Relaxed structures from a DFT study of F on S's site in MoS2 (P63/mmc)

They can include metastable forms and reference structures, such as a clean host or a free molecule. Learned potentials proposed many of the starting structures, and made any amorphous part.

A periodic cell (FMo40S79, charge -1), relaxed in HSE06:
120
Lattice="12.676 0 0 1.5845 -2.7444 -12.324 1.5845 13.7222 0" pbc="T T T"
S 3.171 3.644 -10.763
S 6.332 3.652 -10.77
S 9.502 3.655 -10.781
S 12.681 3.652 -10.774
S 4.752 6.401 -10.779
S 7.905 6.39 -10.792
S 11.091 6.392 -10.796
S 14.277 6.388 -10.789
S 9.45 9.107 -10.849
S 12.732 9.106 -10.848
S 3.175 9.158 -10.773
S 6.329 9.159 -10.774
S 3.168 -1.813 -10.734
S 6.37 -1.792 -10.732
S 9.506 -1.83 -10.748
S 12.641 -1.792 -10.732
S 4.753 0.904 -10.745
S 7.914 0.889 -10.749
S 11.097 0.89 -10.749
S 14.259 0.905 -10.745
Mo 11.09 9.977 -9.422
Mo 9.493 7.311 -9.274
Mo 12.688 7.31 -9.273
Mo 7.933 10.057 -9.25
Mo 14.248 10.057 -9.25
Mo 1.567 -0.909 -9.197
Mo 4.769 -0.91 -9.197
Mo 7.969 -0.897 -9.185
Mo 11.043 -0.896 -9.185
Mo 3.169 1.826 -9.213
Mo 6.333 1.838 -9.219
Mo 9.505 1.838 -9.233
Mo 12.679 1.84 -9.221
Mo 4.752 4.576 -9.235
Mo 7.918 4.576 -9.242
Mo 11.09 4.574 -9.25
Mo 14.263 4.575 -9.238
Mo 3.169 7.318 -9.245
Mo 6.335 7.318 -9.247
Mo 4.752 10.062 -9.225
F 9.507 -1.345 -7.775
S 9.567 9.185 -7.758
S 12.614 9.185 -7.758
S 1.578 0.924 -7.673
S 4.758 0.922 -7.672
S 7.921 0.945 -7.685
S 11.091 0.947 -7.686
S 3.168 3.669 -7.693
S 6.337 3.676 -7.696
S 9.507 3.673 -7.705
S 12.673 3.679 -7.7
S 4.752 6.411 -7.706
S 7.926 6.415 -7.713
S 11.09 6.418 -7.735
S 14.256 6.416 -7.71
S 3.154 9.146 -7.707
S 6.351 9.146 -7.708
S 4.752 11.886 -7.678
S 7.967 11.865 -7.682
S 14.214 11.866 -7.682
S 1.584 -0.916 -4.618
S 4.755 -0.917 -4.618
S 7.926 -0.918 -4.619
S 11.089 -0.918 -4.62
S 3.169 1.828 -4.615
S 6.339 1.827 -4.617
S 9.507 1.826 -4.618
S 12.677 1.827 -4.616
S 1.585 4.57 -4.616
S 4.753 4.571 -4.615
S 7.923 4.57 -4.617
S 11.092 4.569 -4.618
S 3.169 7.315 -4.62
S 6.338 7.315 -4.621
S 9.508 7.315 -4.623
S 12.676 7.315 -4.622
S 4.753 10.061 -4.621
S 7.924 10.061 -4.623
S 11.092 10.065 -4.625
S 14.259 10.061 -4.622
Mo 1.585 0.913 -3.08
Mo 4.754 0.913 -3.081
Mo 7.923 0.911 -3.081
Mo 11.092 0.912 -3.082
Mo 3.169 3.657 -3.078
Mo 6.339 3.657 -3.079
Mo 9.507 3.656 -3.08
Mo 12.676 3.656 -3.079
Mo 1.584 6.402 -3.082
Mo 4.754 6.402 -3.082
Mo 7.923 6.401 -3.084
Mo 11.091 6.401 -3.084
Mo 3.168 9.146 -3.085
Mo 6.339 9.146 -3.086
Mo 9.508 9.145 -3.088
Mo 12.675 9.146 -3.087
Mo 4.753 11.891 -3.083
Mo 7.924 11.89 -3.082
Mo 11.092 11.89 -3.08
Mo 14.259 11.891 -3.083
S 3.169 1.826 -1.542
S 6.339 1.826 -1.544
S 9.507 1.826 -1.544
S 12.675 1.826 -1.543
S 1.584 4.573 -1.543
S 4.754 4.573 -1.543
S 7.923 4.573 -1.544
S 11.091 4.573 -1.544
S 3.168 7.318 -1.546
S 6.339 7.317 -1.547
S 9.508 7.317 -1.549
S 12.675 7.318 -1.548
S 1.583 10.06 -1.549
S 4.754 10.06 -1.548
S 7.924 10.058 -1.55
S 11.091 10.058 -1.549
S 3.169 12.804 -1.545
S 6.338 12.805 -1.546
S 9.507 12.804 -1.543
S 12.677 12.806 -1.545

A periodic cell (FMo40S79, net moment 1 μB), relaxed in HSE06:
120
Lattice="12.676 0 0 1.5845 -2.7444 -12.324 1.5845 13.7222 0" pbc="T T T"
S 9.499 -1.828 -10.783
S 12.674 -1.834 -10.79
S 4.752 0.875 -10.751
S 7.915 0.913 -10.77
S 11.084 0.914 -10.796
S 14.28 0.887 -10.793
S 3.168 3.647 -10.786
S 6.336 3.658 -10.789
S 9.503 3.664 -10.792
S 12.676 3.657 -10.796
S 4.746 6.402 -10.799
S 7.919 6.415 -10.796
S 11.091 6.41 -10.79
S 14.255 6.403 -10.792
S 3.16 9.152 -10.791
S 6.323 9.184 -10.792
S 9.498 9.162 -10.78
S 12.678 9.156 -10.781
S 6.301 -1.807 -10.748
F 2.907 -1.979 -10.578
Mo 1.585 -0.938 -9.264
Mo 11.092 -0.914 -9.256
Mo 9.509 1.836 -9.253
Mo 12.679 1.819 -9.269
Mo 4.753 4.576 -9.256
Mo 7.919 4.586 -9.257
Mo 11.091 4.576 -9.258
Mo 14.259 4.573 -9.258
Mo 3.165 7.319 -9.261
Mo 6.326 7.332 -9.269
Mo 9.504 7.325 -9.255
Mo 12.676 7.321 -9.251
Mo 4.729 10.078 -9.265
Mo 7.934 -0.917 -9.229
Mo 3.164 1.816 -9.247
Mo 6.338 1.847 -9.233
Mo 7.906 10.071 -9.243
Mo 11.092 10.07 -9.244
Mo 14.267 10.069 -9.243
Mo 4.831 -0.866 -9.119
S 1.569 0.883 -7.73
S 7.933 0.928 -7.707
S 11.097 0.92 -7.723
S 4.764 0.977 -7.654
S 3.163 3.659 -7.721
S 6.342 3.683 -7.711
S 9.506 3.67 -7.721
S 12.676 3.65 -7.727
S 4.751 6.41 -7.726
S 7.911 6.419 -7.726
S 11.089 6.404 -7.72
S 14.261 6.403 -7.72
S 3.191 9.149 -7.718
S 9.5 9.149 -7.715
S 12.679 9.15 -7.71
S 6.298 9.156 -7.729
S 4.768 11.904 -7.728
S 7.976 11.878 -7.652
S 11.11 11.895 -7.704
S 14.275 11.916 -7.716
S 1.586 -0.916 -4.617
S 4.754 -0.914 -4.615
S 7.924 -0.913 -4.614
S 11.093 -0.914 -4.615
S 3.17 1.829 -4.616
S 6.34 1.83 -4.614
S 9.508 1.829 -4.615
S 12.676 1.829 -4.617
S 1.585 4.572 -4.616
S 4.754 4.573 -4.616
S 7.923 4.574 -4.616
S 11.093 4.573 -4.617
S 3.17 7.318 -4.617
S 6.338 7.318 -4.617
S 9.507 7.318 -4.618
S 12.677 7.318 -4.618
S 4.754 10.064 -4.615
S 7.922 10.063 -4.616
S 11.092 10.063 -4.617
S 14.262 10.063 -4.617
Mo 1.585 0.915 -3.082
Mo 4.753 0.916 -3.078
Mo 7.924 0.916 -3.078
Mo 11.093 0.915 -3.079
Mo 3.169 3.658 -3.079
Mo 6.339 3.66 -3.079
Mo 9.508 3.66 -3.08
Mo 12.677 3.658 -3.08
Mo 1.585 6.403 -3.08
Mo 4.754 6.403 -3.08
Mo 7.923 6.404 -3.081
Mo 11.092 6.403 -3.081
Mo 3.17 9.148 -3.081
Mo 6.338 9.148 -3.079
Mo 9.507 9.148 -3.081
Mo 12.677 9.148 -3.081
Mo 4.754 11.894 -3.078
Mo 7.923 11.893 -3.079
Mo 11.093 11.893 -3.08
Mo 14.262 11.893 -3.08
S 3.166 1.828 -1.541
S 6.338 1.831 -1.542
S 9.509 1.831 -1.543
S 12.68 1.828 -1.543
S 1.586 4.573 -1.543
S 4.754 4.574 -1.543
S 7.923 4.575 -1.544
S 11.093 4.574 -1.544
S 3.169 7.318 -1.545
S 6.338 7.318 -1.544
S 9.508 7.319 -1.545
S 12.676 7.318 -1.545
S 1.585 10.063 -1.545
S 4.753 10.063 -1.543
S 7.923 10.063 -1.544
S 11.092 10.063 -1.545
S 3.169 12.811 -1.543
S 6.338 12.809 -1.542
S 9.508 12.807 -1.543
S 12.678 12.808 -1.544

A periodic cell (FMo40S79, charge +1), relaxed in HSE06:
120
Lattice="12.676 0 0 1.5845 -2.7444 -12.324 1.5845 13.7222 0" pbc="T T T"
S 6.305 -1.824 -10.779
S 9.504 -1.828 -10.792
S 12.702 -1.824 -10.779
S 4.738 0.885 -10.782
S 7.92 0.917 -10.8
S 11.088 0.919 -10.799
S 14.268 0.886 -10.781
S 3.164 3.636 -10.783
S 6.333 3.656 -10.795
S 9.505 3.667 -10.795
S 12.674 3.661 -10.792
S 4.748 6.396 -10.792
S 7.918 6.411 -10.79
S 11.089 6.416 -10.785
S 14.258 6.403 -10.786
S 3.183 9.17 -10.776
S 6.315 9.172 -10.777
S 9.49 9.164 -10.777
S 12.687 9.162 -10.776
F 3.164 -1.831 -10.46
Mo 7.915 -0.91 -9.261
Mo 11.092 -0.909 -9.26
Mo 6.333 1.824 -9.262
Mo 9.503 1.834 -9.262
Mo 12.674 1.826 -9.261
Mo 4.75 4.564 -9.254
Mo 7.916 4.576 -9.257
Mo 11.089 4.578 -9.255
Mo 14.259 4.568 -9.252
Mo 3.169 7.32 -9.256
Mo 6.329 7.322 -9.257
Mo 1.587 -0.918 -9.227
Mo 4.743 -0.918 -9.229
Mo 3.165 1.8 -9.24
Mo 9.499 7.326 -9.249
Mo 12.678 7.325 -9.247
Mo 4.749 10.071 -9.227
Mo 7.896 10.079 -9.237
Mo 11.088 10.074 -9.247
Mo 14.279 10.079 -9.236
S 1.561 0.898 -7.705
S 4.77 0.896 -7.706
S 7.922 0.92 -7.724
S 11.085 0.921 -7.723
S 3.166 3.647 -7.714
S 6.336 3.653 -7.72
S 9.502 3.663 -7.721
S 12.671 3.656 -7.719
S 4.75 6.396 -7.719
S 7.913 6.405 -7.718
S 11.088 6.409 -7.715
S 14.262 6.402 -7.716
S 3.191 9.141 -7.703
S 6.309 9.142 -7.704
S 9.497 9.159 -7.711
S 12.679 9.158 -7.71
S 4.749 11.894 -7.694
S 7.914 11.923 -7.705
S 11.088 11.907 -7.718
S 14.261 11.923 -7.705
S 1.584 -0.918 -4.617
S 4.753 -0.916 -4.615
S 7.922 -0.916 -4.615
S 11.091 -0.916 -4.616
S 3.17 1.828 -4.619
S 6.338 1.828 -4.616
S 9.507 1.828 -4.616
S 12.674 1.829 -4.619
S 1.584 4.573 -4.618
S 4.753 4.573 -4.618
S 7.922 4.573 -4.618
S 11.091 4.573 -4.618
S 3.168 7.317 -4.617
S 6.337 7.317 -4.617
S 9.507 7.318 -4.618
S 12.676 7.317 -4.618
S 4.753 10.062 -4.615
S 7.922 10.063 -4.617
S 11.091 10.063 -4.617
S 14.261 10.062 -4.616
Mo 1.584 0.914 -3.085
Mo 4.752 0.914 -3.08
Mo 7.922 0.914 -3.08
Mo 11.092 0.914 -3.08
Mo 3.168 3.657 -3.082
Mo 6.338 3.658 -3.081
Mo 9.507 3.658 -3.081
Mo 12.676 3.658 -3.082
Mo 1.584 6.402 -3.081
Mo 4.753 6.402 -3.081
Mo 7.922 6.403 -3.082
Mo 11.091 6.403 -3.082
Mo 3.168 9.147 -3.08
Mo 6.337 9.147 -3.08
Mo 9.507 9.147 -3.082
Mo 12.676 9.147 -3.081
Mo 4.752 11.892 -3.079
Mo 7.922 11.892 -3.079
Mo 11.091 11.892 -3.08
Mo 14.261 11.892 -3.08
S 3.165 1.827 -1.546
S 6.337 1.829 -1.545
S 9.508 1.829 -1.545
S 12.679 1.827 -1.546
S 1.584 4.572 -1.546
S 4.752 4.572 -1.546
S 7.922 4.574 -1.546
S 11.092 4.573 -1.546
S 3.168 7.317 -1.545
S 6.338 7.317 -1.546
S 9.507 7.318 -1.546
S 12.675 7.317 -1.546
S 1.584 10.062 -1.544
S 4.753 10.062 -1.544
S 7.922 10.062 -1.545
S 11.091 10.062 -1.545
S 3.168 12.811 -1.544
S 6.337 12.808 -1.543
S 9.507 12.807 -1.544
S 12.676 12.807 -1.544

A periodic cell (FMo40S79, net moment 1 μB), relaxed in HSE06:
120
Lattice="12.676 0 0 1.5845 -2.7444 -12.324 1.5845 13.7222 0" pbc="T T T"
S 6.354 -1.791 -10.752
S 9.506 -1.839 -10.756
S 12.658 -1.791 -10.752
S 4.751 0.916 -10.754
S 7.906 0.898 -10.767
S 11.105 0.898 -10.767
S 14.262 0.916 -10.754
S 3.171 3.656 -10.766
S 6.332 3.656 -10.771
S 9.503 3.654 -10.78
S 12.68 3.655 -10.773
S 4.752 6.41 -10.774
S 7.908 6.396 -10.785
S 11.091 6.397 -10.787
S 14.273 6.396 -10.782
S 9.46 9.118 -10.834
S 12.721 9.118 -10.833
S 3.171 9.165 -10.767
S 6.334 9.165 -10.767
S 3.168 -1.812 -10.748
Mo 11.09 9.978 -9.367
Mo 9.495 7.315 -9.261
Mo 12.686 7.316 -9.26
Mo 1.576 -0.905 -9.209
Mo 4.761 -0.905 -9.209
Mo 7.942 -0.897 -9.219
Mo 11.07 -0.896 -9.219
Mo 3.169 1.835 -9.22
Mo 6.336 1.836 -9.223
Mo 9.505 1.824 -9.243
Mo 12.675 1.836 -9.224
Mo 4.753 4.58 -9.234
Mo 7.919 4.574 -9.242
Mo 11.09 4.573 -9.246
Mo 14.262 4.577 -9.236
Mo 3.167 7.325 -9.239
Mo 6.338 7.324 -9.24
Mo 4.752 10.073 -9.226
Mo 7.932 10.08 -9.24
Mo 14.249 10.08 -9.239
F 9.506 -1.523 -7.908
S 1.581 0.928 -7.68
S 4.755 0.927 -7.679
S 7.927 0.926 -7.693
S 11.085 0.926 -7.694
S 3.169 3.672 -7.693
S 6.338 3.672 -7.696
S 9.507 3.66 -7.709
S 12.672 3.673 -7.699
S 4.753 6.415 -7.702
S 7.925 6.409 -7.709
S 11.089 6.413 -7.724
S 14.256 6.414 -7.705
S 3.157 9.157 -7.702
S 6.348 9.156 -7.702
S 9.542 9.172 -7.739
S 12.639 9.173 -7.738
S 4.752 11.897 -7.681
S 7.956 11.893 -7.691
S 14.225 11.894 -7.691
S 1.584 -0.913 -4.618
S 4.755 -0.913 -4.618
S 7.926 -0.915 -4.618
S 11.089 -0.915 -4.619
S 3.169 1.832 -4.616
S 6.339 1.831 -4.617
S 9.507 1.83 -4.618
S 12.677 1.831 -4.617
S 1.585 4.575 -4.617
S 4.754 4.575 -4.616
S 7.923 4.575 -4.618
S 11.092 4.574 -4.618
S 3.169 7.32 -4.619
S 6.338 7.319 -4.619
S 9.508 7.319 -4.621
S 12.676 7.319 -4.62
S 4.754 10.065 -4.62
S 7.924 10.065 -4.621
S 11.092 10.069 -4.622
S 14.26 10.065 -4.621
Mo 1.585 0.917 -3.081
Mo 4.754 0.917 -3.082
Mo 7.923 0.915 -3.082
Mo 11.092 0.916 -3.082
Mo 3.169 3.661 -3.08
Mo 6.339 3.661 -3.081
Mo 9.507 3.66 -3.081
Mo 12.676 3.661 -3.081
Mo 1.585 6.406 -3.082
Mo 4.754 6.406 -3.082
Mo 7.923 6.405 -3.083
Mo 11.092 6.405 -3.083
Mo 6.339 9.15 -3.085
Mo 9.508 9.15 -3.086
Mo 3.169 9.15 -3.084
Mo 12.676 9.15 -3.085
Mo 4.754 11.894 -3.083
Mo 7.924 11.894 -3.083
Mo 11.092 11.894 -3.079
Mo 14.26 11.895 -3.083
S 3.169 1.831 -1.544
S 6.339 1.83 -1.545
S 9.507 1.83 -1.546
S 12.676 1.831 -1.545
S 1.584 4.577 -1.544
S 4.754 4.577 -1.544
S 7.923 4.576 -1.545
S 11.092 4.576 -1.546
S 3.169 7.322 -1.546
S 6.339 7.321 -1.547
S 9.508 7.321 -1.548
S 12.676 7.321 -1.547
S 1.584 10.065 -1.548
S 4.754 10.065 -1.548
S 7.924 10.063 -1.549
S 11.092 10.062 -1.547
S 3.169 12.809 -1.546
S 6.338 12.809 -1.547
S 9.507 12.808 -1.544
S 12.678 12.81 -1.545
